bond scission of adsorbed Al(C2H5)3F that gives Al(C2H5)2F* and C2H5* on the Al-terminated (100) surface of RuAl by rev-vdW-DF2 (remark: this method puts whole depositions too far uphill) -> reaction energy at infinite separation of the adsorbed species -0.44 eV
rutile TiO2 with 3 Si for Ti in 8 formula units, one quasi-random cell, stress-free, space group C2/m by DFT-LDA (remark: not checked against measurements; functionals give different space groups) -> calculated electronic band gap 1.74 eV
single gas-phase pair of neutral N and Se atoms, lowest-lying state found, taken as positive with the positive pole at Se by scalar-relativistic r2SCAN -> net electric dipole at a pair distance of 0.125 Å 1.05 D, net electric dipole at a pair distance of 0.15 Å 0.80 D, net electric dipole at a pair distance of 0.2 Å 0.38 D, net electric dipole at a pair distance of 0.25 Å 0.14 D, net electric dipole at a pair distance of 0.3 Å -3.26 D, net electric dipole at a pair distance of 0.35 Å 0.74 D
ordered Hf0.5Zr0.5O2 (space group Pc, No. 7), V(Zr), total magnetization (μB): 0 for q = -2, 1 for q = -3, metastable minimum for q = -2 by HSE (remark: a lower electronic state was found; one charge is never the lowest (negative U); from an extrapolated curve; such barriers missed their lab check, and real ones can be far lower) -> electron capture barrier E_b (classical, CCD, initial charge state q = -2) 0.02 eV, Marcus electron-capture barrier, q = -2 0.02 eV
baddeleyite-type hafnia, Fe(Hf), charge +1, spin 5/2, about C1 symmetry, nucleus: Hf with 7 O at 2.04 to 2.25 Å, 3.13 Å from the atom with the most spin by HSE -> Voronoi atomic spin population ρ 0.001 electrons, integrated d spin density inside the atomic PAW sphere -0.001 electrons
formation of MoO(NH2)Cl2* and HCl* from MoO(HCl)(NH2)Cl2* on the Mo/N-terminated (001) facet of β-phase Mo2N by harmonic transition-state theory on optB88-vdW//rev-vdW-DF2 (remark: the same calculation in rev-vdW-DF2 missed its lab check on barriers; the saddle is mainly another motion than the bond's breaking) -> lg(k_fwd/s⁻¹) at 200 °C 6.8, lg(k_fwd/s⁻¹) at 300 °C 8.1, lg(k_fwd/s⁻¹) at 400 °C 9.1, log10 of the backward rate constant in site⁻¹ s⁻¹ at 300 °C and unit coverages 7.0
Ta4N3 (space group I4/mmm, No. 139), Ni(N), ordered alloy, most stable of the symmetry-inequivalent sites by RPBE on r2SCAN geometries (remark: not checked against measurements) -> solution energy of Ni relative to bulk Ni and N2 4.05 eV
aqueous [PH(O)2-F]⁻, unreacted, with the bond to be attacked shown as a dash by ωB97M-V/SMD//B3LYP-D4 -> Wiberg bond order between the central P and the leaving F 0.55, IAO-derived charge of the phosphorus center 1.99 e, IAO charge q(F) of the leaving atom -0.58 e, highest occupied molecular orbital (HOMO) energy -10.501 eV, ε_LUMO (orbital may be diffuse) 1.275 eV